Calculated properties

HISS gives AgMgInSe3 in Cm a calculated HISS band gap of 1.60 eV and a calculated smallest vertical gap relative to the band gap Eg, both from HISS of 0.03 eV.
HISS gives Ti5Al2CN2 in R-3m a calculated HISS band gap of 0.00 eV.
HISS gives CdZn4O5 in I-4m2 a calculated HISS band gap of 2.72 eV and a calculated smallest vertical gap relative to the band gap Eg, both from HISS of 0.00 eV.
HISS predicts that chalcopyrite CuGaSe2 in I-42d has a calculated HISS band gap of 1.86 eV and a calculated smallest vertical gap relative to the band gap Eg, both from HISS of 0.00 eV. In experiments on it, the band gap is 1.68 eV (chalcopyrite).
HISS gives HfSnO4 in P2/c a calculated HISS band gap of 6.28 eV and a calculated smallest vertical gap relative to the band gap Eg, both from HISS of 0.03 eV.
HISS predicts that Ba3La4O9 in R3 has a calculated HISS band gap of 5.03 eV and a calculated smallest vertical gap relative to the band gap Eg, both from HISS of 0.00 eV.
HISS predicts that ZnInAsSe in R3m has a calculated HISS band gap of 1.36 eV and a calculated smallest vertical gap relative to the band gap Eg, both from HISS of 0.00 eV.
HISS predicts that ZnAlPSe in R3m has a calculated HISS band gap of 3.24 eV and a calculated smallest vertical gap relative to the band gap Eg, both from HISS of 0.35 eV.